Q: What does DFT (PBEsol) give for the (112̄0) surface plane of HfMoN₂ (hafnium molybdenum nitride) (No. 187) (5.9 Å film)?
A: The E_vac − EF is 3.98 eV.

Q: What does RPBE give for a FeB-type TiSi(010) slab (3.6 Å film)?
A: The E_vac − EF is 4.16 eV.